First-principles data

Task: estimate the r²SCAN result for rhombohedral Pt$_2$AlSn$_4$ (R$\bar{3}$m).
Answer: Pt 5d partial density of states at the Fermi level per eV per Pt atom 0.12, Al 3p partial density of states at the Fermi level per eV per Al atom 0.12, Sn 5s partial density of states at the Fermi level per eV per Sn atom 0.058 and Sn 5p partial density of states at the Fermi level per eV per Sn atom 0.21

Task: estimate the r2SCAN+rVV10 result for Y6AuBi2 (P-62m).
Answer: Y 4d partial density of states at the Fermi level per eV per Y atom 0.72, Au 5d partial density of states at the Fermi level per eV per Au atom 0.081, Bi 6s partial density of states at the Fermi level per eV per Bi atom 0.013 and Bi 6p partial density of states at the Fermi level per eV per Bi atom 0.084

Task: estimate the r²SCAN result for cubic PtGaGe (F$\bar{4}$3m).
Answer: Pt 5d partial density of states at the Fermi level per eV per Pt atom 0.15, Ga 4s partial density of states at the Fermi level per eV per Ga atom 0.051, Ga 4p partial density of states at the Fermi level per eV per Ga atom 0.25, Ge 4s partial density of states at the Fermi level per eV per Ge atom 0.044 and Ge 4p partial density of states at the Fermi level per eV per Ge atom 0.38

Task: estimate the r2SCAN+rVV10 result for α-RhBi$_4$.
Answer: Rh 4d partial density of states at the Fermi level per eV per Rh atom 0.23, Bi 6s partial density of states at the Fermi level per eV per Bi atom 0.024 and Bi 6p partial density of states at the Fermi level per eV per Bi atom 0.24

Q: What does r2SCAN+rVV10 give for monoclinic PtV$_5$Te$_{12}$ (Cm)?
A: The Pt 5d partial density of states at the Fermi level per eV per Pt atom is 0.12, the V 3d partial density of states at the Fermi level per eV per V atom is 0.80, the Te 5s partial density of states at the Fermi level per eV per Te atom is 0.007 and the Te 5p partial density of states at the Fermi level per eV per Te atom is 0.31.

Task: estimate the r²SCAN result for orthorhombic Ca$_3$Ni$_3$Ga (Cmcm).
Answer: Ca 3d partial density of states at the Fermi level per eV per Ca atom 0.28, Ni 3d partial density of states at the Fermi level per eV per Ni atom 0.46, Ga 4s partial density of states at the Fermi level per eV per Ga atom 0.065 and Ga 4p partial density of states at the Fermi level per eV per Ga atom 0.50

Task: estimate the r²SCAN result for trigonal Ni$_{25}$Ge$_9$ (P$\bar{3}$).
Answer: Ni 3d partial density of states at the Fermi level per eV per Ni atom 0.68, Ge 4s partial density of states at the Fermi level per eV per Ge atom 0.041 and Ge 4p partial density of states at the Fermi level per eV per Ge atom 0.29

Q: What does r²SCAN give for hexagonal Sr$_3$FeN$_3$ (P6$_3$/m)?
A: The Sr 4d partial density of states at the Fermi level per eV per Sr atom is 0.021, the Fe 3d partial density of states at the Fermi level per eV per Fe atom is 0.055 and the N 2p partial density of states at the Fermi level per eV per N atom is 0.023.

Task: estimate the r²SCAN result for orthorhombic HfCrP (Pnma).
Answer: Hf 5d partial density of states at the Fermi level per eV per Hf atom 0.27, Cr 3d partial density of states at the Fermi level per eV per Cr atom 0.38 and P 3p partial density of states at the Fermi level per eV per P atom 0.043

Task: estimate the r²SCAN result for tetragonal MnNiCu$_2$ (P4/mmm).
Answer: Mn 3d partial density of states at the Fermi level per eV per Mn atom 0.13, Ni 3d partial density of states at the Fermi level per eV per Ni atom 0.17 and Cu 3d partial density of states at the Fermi level per eV per Cu atom 0.070

Q: What does r²SCAN give for monoclinic CoNb$_4$C$_2$S$_4$ (P2/m)?
A: The Co 3d partial density of states at the Fermi level per eV per Co atom is 0.68, the Nb 4d partial density of states at the Fermi level per eV per Nb atom is 0.36, the C 2p partial density of states at the Fermi level per eV per C atom is 0.064 and the S 3p partial density of states at the Fermi level per eV per S atom is 0.15.

Q: What does r²SCAN give for monoclinic La$_2$Pd$_2$Cu$_3$ (C2/m)?
A: The La 5d partial density of states at the Fermi level per eV per La atom is 0.72, the La 4f partial density of states at the Fermi level per eV per La atom is 0.069, the Pd 4d partial density of states at the Fermi level per eV per Pd atom is 0.12 and the Cu 3d partial density of states at the Fermi level per eV per Cu atom is 0.081.

Q: What does r²SCAN give for LaSn (Cmcm)?
A: The La 5d partial density of states at the Fermi level per eV per La atom is 1.04, the La 4f partial density of states at the Fermi level per eV per La atom is 0.065, the Sn 5s partial density of states at the Fermi level per eV per Sn atom is 0.007 and the Sn 5p partial density of states at the Fermi level per eV per Sn atom is 0.28.

Task: estimate the r²SCAN result for tetragonal Rh$_2$Ir (I4/mmm).
Answer: Rh 4d partial density of states at the Fermi level per eV per Rh atom 0.98 and Ir 5d partial density of states at the Fermi level per eV per Ir atom 1.03

Task: estimate the r²SCAN result for TaNb4Au (P2/m).
Answer: Ta 5d partial density of states at the Fermi level per eV per Ta atom 0.57, Nb 4d partial density of states at the Fermi level per eV per Nb atom 1.02 and Au 5d partial density of states at the Fermi level per eV per Au atom 0.27

Task: estimate the r²SCAN result for tetragonal ScHf$_5$Ru$_4$ (P4/mmm).
Answer: Sc 3d partial density of states at the Fermi level per eV per Sc atom 0.56, Hf 5d partial density of states at the Fermi level per eV per Hf atom 0.30 and Ru 4d partial density of states at the Fermi level per eV per Ru atom 0.14